First-principles data

MnU4N8 (P-1) by HSE06 -> calculated energy band gap 0.00 eV
orthorhombic rhodium dioxide (RhO2) (Pnma) by r2SCAN+rVV10 -> crystallographic density D_x 6.84 g/cm^3, E_coh 4.75 eV per atom, density of states at the Fermi energy 0.157 per eV per atom [measured: RhO2 (P42/mnm): density 7.2 g/cm³]
MgZnGa2Al2Te2Se6 (C2) by HSE06 -> calculated smallest direct band-gap energy E_g,dir 2.62 eV, calculated band gap including spin-orbit coupling 2.46 eV
V3Re4N6 (P-6m2) by PBEsol -> net magnetization 0.00 μB per atom
2H-gallium antimonide by r2SCAN+rVV10 -> net magnetization 0.00 μB per atom
K2Pt3Sb3 (P63/mcm) by r2SCAN+rVV10 -> crystallographic density D_x 6.69 g/cm^3, energy relative to competing phases 312 meV atom⁻¹, E_coh 3.79 eV per atom, density of states at the Fermi energy 0.44 per eV per atom
Y2S3 (R-3c) by r2SCAN -> formation enthalpy -2.39 eV per atom [measured: Y2S3 (P21/m): formation enthalpy -1180 kJ/mol (298 K)]
VNiPt (Cmcm), (111) surface by r2SCAN -> specific surface energy 2.32 J/m²